First-principles data

[r²SCAN+rVV10] actinium dihydride in #225, (111) slab, 6.7 Å film: workfunction = 2.10 eV
[r2SCAN] In2AlGaP3As in Amm2, neutral Al-on-In antisite, 32-atom cell, from the pure elements: formation energy = -0.68 eV